Calculated properties

We ran r2SCAN on Rb2ScInO4 in P2/m and found that its ρ is 5.42 g/cm³, its signed distance to the hull of all other phases (positive above) is 23 meV atom⁻¹ and its cohesive energy of the solid is 4.72 eV atom⁻¹.
We ran r2SCAN+rVV10 on α-PbO2-type SnO2 and found that its ρ is 7.08 g/cm³, its signed distance to the hull of all other phases (positive above) is 14 meV atom⁻¹ and its cohesive energy of the solid is 4.99 eV atom⁻¹. When SnO2 (P42/mnm) is measured, the cohesive energy is 1381.1 kJ/mol (atomisation enthalpy at 298 K). When SnO2 (cassiterite, P42/mnm) is measured, the density is 6.8 g/cm³ (natural mineral, specific gravity).
When NaTi2Ni3Sb3 in No. 44 is calculated with r2SCAN, the ρ is 6.88 g/cm³, the signed distance to the hull of all other phases (positive above) is 19 meV atom⁻¹ and the cohesive energy of the solid is 4.14 eV atom⁻¹.
When Li2Cd2In in R3m is calculated with PBEsol, the ρ is 6.17 g/cm³ and the electronic DOS g(EF) is 0.23 per eV per atom.
When Ag2AlBSe4 in No. 82 is calculated with r2SCAN+rVV10, the ρ is 5.49 g/cm³, the signed distance to the hull of all other phases (positive above) is 33 meV atom⁻¹ and the cohesive energy of the solid is 3.81 eV atom⁻¹.
When cubic BaZrO3 in Pm-3m is calculated with PBEsol, the ρ is 6.28 g/cm³. Measurements on BaZrO3 (Pm-3m) find a density of 6.23 g/cm³ (cubic perovskite, theoretical density).
When Ta4Ni3H in No. 38 is calculated with r2SCAN, the ρ is 14.26 g/cm³, the cohesive energy of the solid is 6.18 eV atom⁻¹ and the electronic DOS g(EF) is 0.653 per eV per atom.
We ran PBEsol on BaCu2Al2 in No. 139 and found that its ρ is 5.18 g/cm³ and its electronic DOS g(EF) is 0.59 per eV per atom.
When SrPt2 in Fd-3m is calculated with r2SCAN, the ρ is 13.27 g/cm³, the signed distance to the hull of all other phases (positive above) is -74 meV atom⁻¹, the cohesive energy of the solid is 5.33 eV atom⁻¹ and the electronic DOS g(EF) is 0.67 per eV per atom. In experiments on SrPt2 (Fd-3m), the density is 13.65 g/cm³ (Cu2Mg type (C15)).
When CdGe5Te6 in R3m (no spin) is calculated with r2SCAN+rVV10, the ρ is 6.12 g/cm³ and the cohesive energy of the solid is 3.15 eV atom⁻¹.
When BaNi9P5 in No. 194 is calculated with r2SCAN, the ρ is 6.96 g/cm³, the signed distance to the hull of all other phases (positive above) is -36 meV atom⁻¹, the cohesive energy of the solid is 4.77 eV atom⁻¹ and the electronic DOS g(EF) is 0.55 per eV per atom.
When Rh3Ge4 in No. 88 is calculated with LDA, the ρ is 9.26 g/cm³ and the electronic DOS g(EF) is 0.51 per eV per atom. Experimentally, Rh3Ge4 (phase not stated) has a density of 8.5 g/cm³.